Computed values

According to PBEsol, Cu1 Pd5 Ti2 in I4/mmm, No. 139 ((001) plane strained biaxially by -3.6%) has a volume of 13.7 Å³ per atom.

According to PBEsol, Rb2PdHg2Cl8 in C2/m (+1.5% shear strain between [010] and [001]) has a calculated band gap of 1.81 eV.

At the optB88-vdW level, ordered Cs0.2K0.4Rb0.4F in C2/m, No. 12 shows a calculated band gap of 5.72 eV.

According to r2SCAN, Ag3 Au2 in Immm, No. 71 has a density of states within about 0.2 eV of the Fermi level of 0.246 states/eV per atom.